Simulation summary

crystal & space group & case & method & remark & result \\
\hline
Ta2O5 & Cmmm & (010) surface, 19.5 Å film & MACE-MPA-0 (machine-learned potential) & - & surface energy 0.7 J/m² \\
Sr2CuO4 & I4/mmm & (001) surface, 12.4 Å film & PBE+D3(BJ) & - & work function 3.7 eV \\
GaAlAs₂ (gallium aluminum arsenide) & #156 & substitutional Sn on the Ga site (Sn_Ga) (site 3 of 3), 1 in 9 & r²SCAN & doubtful & net spin moment of the cell 0.249 μB; largest spin moment on one atom 0.032 μB \\
VRuO₄ (vanadium ruthenium oxide) & #14 & (010) face, 9.5 Å film & SevenNet-0 (machine-learned potential) & - & surface energy 1.0 J/m² \\